DFT-r2SCAN gives S_Mo at the unstable stacking fault along the 1/2[1-11] slip path on (110) in cubic molybdenum [Im-3m] (remark: not checked against measurements; the reference site may not be converged) a segregation energy at the site closest to the fault plane (negative = bound) of -1.257 eV and a Δγ per 1% of sites (dilute random solution estimate) of -68.4 mJ/m².
r2SCAN+rVV10 gives adsorbed SiH2Cl2 on the Si0.5Ge0.5(100)-2×1 surface with singly H-terminated dimers (one H per dimer atom) (coverage 0.82 per nm², intact) (remark: one random arrangement of the alloy) a nearest nonbonded approach of adsorbate Si to surface H of 2.94 Å, a largest-magnitude change in Si-H bond length on adsorption (signed) of 0.004 Å and a largest-magnitude change in Si-Cl bond length on adsorption (signed) of 0.003 Å.
CCSD(T)//PBE0-D3(BJ) gives the gas-phase reaction ZrCl3(OEt) → ZrHCl3 + MeCHO (remark: not checked against measurements; the saddle lies below the separated products) a single-step enthalpy barrier at 298 K of 216.9 kJ/mol.
PBE0-D3(BJ) predicts that the gas-phase reaction GaH2(OSiMe3) → GaH2 + OSiMe3 has a R(Ga-O_LG) in the reactant, LG = leaving group of 1.771 Å, a summed Wiberg-Mayer bond order to the departing ligand of 0.88, a relaxed stretching force constant of the bond being broken of 373 N/m, a Bader fragment charge of the leaving ligand before dissociation of -0.66 e and an electronic dissociation energy to unrelaxed fragments of 465 kJ/mol.
RPBE + dilute-defect thermodynamics gives Al on Ti's site in Al3Ti [I4/mmm] (D022 structure) (remark: not checked against measurements) an effective defect formation energy in the stoichiometric compound at low temperature of 1.20 eV.
DFT-r2SCAN gives Cu-site Ru at the (111) ISF in cubic copper [Fm-3m] a Q_Bader(Ru), site nearest the fault plane of -0.24 e, a d_min(Ru–X) at the site nearest the fault plane, X = any neighboring atom of 2.554 Å, a QTAIM charge of Ru at a site remote from the fault of -0.24 e, a Ru nearest-neighbour distance far from the fault plane of 2.556 Å and a relaxation volume Ω_rel in the bulk-like region distant from the fault of 3.0 Å3.
LAK + Landauer transport predicts that two hcp ruthenium(0001) electrodes joined by 3.5 nitrogen atoms per square nanometre (listed from the bottom up, close-packed rows parallel) (remark: the same calculation in r2SCAN missed its lab check on sharp joins of pure metals; an idealized interface) has a specific resistance of 0.481 fΩ m², a mean electron reflection probability of 45.1 % and a specific Landauer conductance (per unit area) of 0.9373 ×10¹⁵ S/m².
DFT-HSE06 predicts that interstitial C in alpha-quartz SiO2 [P3221] (in its lowest form at each charge) (remark: energies and stresses disagree on it; not checked against measurements) has a pressure coefficient of ε(-1/-2) − E_V of -11 meV/GPa and a pressure coefficient of E_C − ε(-1/-2) of 116 meV/GPa.